Calculated properties

HSE12s predicts that the (11-20) surface of LaZrSbO$_{6}$ (P312) (slab thickness = 8.1 Å) has a calculated band gap of 4.5 eV. DFT-HSE06 predicts that Au$_{3}$CuIn$_{2}$ (P4mm) has a D(E) averaged from about 0.4 eV below to about 0.4 eV above E$_{F}$ of 0.292 states/eV per atom. DFT-r2SCAN gives Cd$_{9}$SnSe$_{8}$ (R3m) (dopants far apart) a calculated HOMO-LUMO gap of 0.028 eV. DFT (LDA) predicts that MnRh$_{6}$Ga (Pmmm) has a D(E) averaged from about 0.4 eV below to about 0.4 eV above E$_{F}$ of 1.043 states/eV per atom and a max. atomic spin moment m$_{s}$ of 2.442 Bohr magnetons. DFT-PBEsol gives an iridium-on-cobalt substitution (16-fold site) in FeCo$_{2}$ (R3m) (site fraction 1/16) an a-axis lattice constant of 4.575 Å, a unit-cell parameter c of 11.08 Å, a mean distance between the dopant and its 16 nearest neighbours of 2.716 Å and a volume change per atom of 0.944 %. DD-RSH-CAM predicts that a neutral O interstitial in Sr3Al2Hf3O12 (R3) (40-atom cell) (remark: doubtful: the cells may differ in a second way, such as a distortion that only some of them made, so their differences needn't come from the stated change) has a calculated width of the largest electronic gap close to E$_{F}$ of 7.106 eV and a calculated HOMO-LUMO gap of 7.106 eV. DFT-PBEsol predicts that Ca4Cd3AuZn8 (Cm) has a D$_{calc}$ of 6.338 g/cm3, a ⟨d$_{NN}$⟩ of 2.719 Å, an a-axis lattice constant of 9.243 Å, a lattice parameter b of 13.29 Å, a unit-cell parameter c of 5.680 Å and a conventional unit-cell parameter β of 113.9 deg. r2SCAN-L predicts that Sc$_{5}$TeSe$_{5}$ (P-1) has a D(E) averaged from about 0.4 eV below to about 0.4 eV above E$_{F}$ of 0.514 states/eV per atom. PET-OMat-S (machine-learned potential) predicts that an indium-on-magnesium substitution (next to 2 Ag, 9 Mg and 3 Rh) in Mg$_{3}$RhAg (C2/c) (site fraction 1/18) has a ΔE$_{sub}$ of 0.0 eV. DFT (LDA) predicts that ordered Ba$_{0.5}$Sr$_{0.5}$S$_{6}$ (C2) has an average electron effective mass of 0.82 m_e. vdW-DF predicts that an atomically thin sheet of SnGeO$_{3}$ (R-3) (1L) has a calculated E$_{g}$ (direct) of 3.997 eV. SevenNet-l3i5 (machine-learned potential) predicts that Hf$_{3}$Ti$_{4}$N$_{7}$ (R-3m) has a formation energy of -1.8 eV per atom. DFT-PBEsol gives a lead-on-gold substitution in K$_{3}$Au$_{3}$As$_{2}$ (R-3m) (site fraction 1/12) a ΔE$_{sub}$ of 1.6 eV. DFT-r2SCAN predicts that a nickel-on-iridium substitution (site 2 of 3) in MgLa$_{2}$Ir$_{4}$Si$_{3}$ (C222) (site fraction 1/12) has an a-axis lattice constant of 5.903 Å, a lattice parameter b of 5.875 Å, a unit-cell parameter c of 10.36 Å, a mean distance between the dopant and its 4 nearest neighbours of 2.395 Å and a volume change per atom of -0.482 %. DFT-PBEsol gives LuAlHF$_{5}$ (I4mm) an average electron effective mass of 2.44 m_e. GAM predicts that L12 FePd$_{3}$ has a D(E) averaged from about 0.4 eV below to about 0.4 eV above E$_{F}$ of 1.014 states/eV per atom, a spin polarisation of the electronic states near the Fermi level of -59.06 %, a max. atomic spin moment m$_{s}$ of 3.473 Bohr magnetons, a magnetocrystalline anisotropy energy E$_{MCA}$ (positive favors an easy axis) of 0.000 meV/atom, a magnetocrystalline anisotropy energy density (positive for an easy axis) of 0.000 MJ/m³ and an orbital contribution to the magnetic moment of the most magnetic element of 0.082 Bohr magnetons. When it is measured, the ordered moment is 2.86 μB (Cu3Au type, for Fe).